DFT-HSE06 run on PmAlO₃ in Pnma, orthorhombic (remark: 4f levels left out) finished: calculated band gap = 5.79 eV